Computed values

r2SCAN gives monoclinic ScMg3Pd6 [P21/m] a 3d-projected local density of states at the Fermi level per eV per scandium atom of 0.38 and a 4d-projected local density of states at the Fermi level per eV per palladium atom of 0.11.

r2SCAN gives triclinic Mn3Co [P-1] a bulk modulus B0 of 105 GPa.

r2SCAN gives cubic Cs2BaOsO6 [Fm-3m] a formation enthalpy of -1.82 eV per atom.

r2SCAN gives tetragonal Mn2CoAu [P4/mmm] a Mn–Co nearest-neighbor distance of 2.57 angstrom and a Mn–Au nearest-neighbor distance of 2.73 angstrom.